{"compound": "the gas-phase dissociative ionization e⁻ + SnCl3(SMe) → SnCl3 + SMe⁺ (rearranged) + 2 e⁻", "method": "r2SCAN-D4//ωB97X-D3(BJ)", "remark": "not checked against measurements", "thermochemical reaction threshold ΔE(0 K) [eV]": 10.56}
{"compound": "freestanding anatase (I41/amd) TiO2 (101) slab with 6 cation layers", "system": "2×1 cell, bare, doped with 1 Ce for Ti per 39 Å² cell, dopants in the middle layers", "method": "r2SCAN on r2SCAN+rVV10 geometries", "remark": "not checked against measurements", "solution energy (taking up fluorite CeO2 and giving off rutile TiO2) [eV per Ce]": 2.063, "magnitude of the change in the vacuum-level step ΔE_vac due to doping [eV]": 0.03}
{"compound": "the reaction Ir(CH2CHCH2)* → Ir(CH2CHCH)* + H* on Si-terminated IrSi(011) (axes b < a < c) precovered with 2.5 Cl per nm²", "system": "1.57 nm² cell", "method": "r2SCAN+rVV10//rev-vdW-DF2", "remark": "the same calculation in rev-vdW-DF2 missed its lab check on clean surfaces' barriers; the barrier may be too low, as DFT didn't follow the whole path", "energy barrier for the surface reaction from the adsorbed initial state [eV]": 2.10, "Ea,rev (from separately adsorbed products) [eV]": 1.70, "ΔEa,app (covered − clean), with gas-phase reference states [eV]": 0.41}
{"compound": "trinickel silicide", "space_group": "Pm-3m", "system": "one Cl atom captured by the Si monovacancy, Cl next to 12 Ni, including the vacancy's formation, Cl taken from HCl with release of H2, removed Si referred to the pure element", "method": "RPBE on rescaled r2SCAN geometries", "remark": "not checked against measurements", "solution energy without ZPE correction [eV]": 5.47, "energy of dissolution (r2SCAN ZPVE included) [eV]": 5.45}
{"compound": "the reactant complex of the gas-phase abstraction Al(N(CH3)2)3 + NH2 → Al(CH3NCH2)(N(CH3)2)2 + NH3", "system": "doublet", "method": "ωB97X-D3(BJ)", "interatomic distance R(C-H) for the bond cleaved during the reaction [Å]": 1.10, "Mayer bond index of the C-H bond that the reaction cleaves": 0.94, "N-H bond distance (bond that forms during the reaction) [Å]": 2.81, "Mayer bond order (MBO) of the N–H bond created during the reaction": 0.00}
{"compound": "amorphous InGaO_x (In/Ga = 3/1)", "system": "O atom (bonded to 3 In at 2.05 to 2.13 Å), defect-free, quenched sample 8", "method": "r2SCAN with semicore states", "remark": "such values missed their lab check; a learned potential made the glass", "oxygen-17 quadrupolar coupling C_Q [MHz]": 5.32}
{"compound": "surface reaction SiFI3(a) → SiI3(a) + F(a) on the Si termination of HfSi(210) (unit cell axes b < c < a)", "method": "optB88-vdW//rev-vdW-DF2", "remark": "not checked against measurements; an adsorbate has partly split", "ΔrE for separately adsorbed species [eV]": -0.59}
{"compound": "SnS2", "space_group": "P-3m1", "system": "1T polytype, in shear on (0001) along [2-1-10], other stresses relaxed", "method": "r2SCAN+rVV10", "remark": "the indices depend on the axes' setting, which may be turned 180° about c from the usual one", "lowest Christoffel eigenvalue ρv² over all propagation directions at 6.1% shear strain [GPa]": 1.3}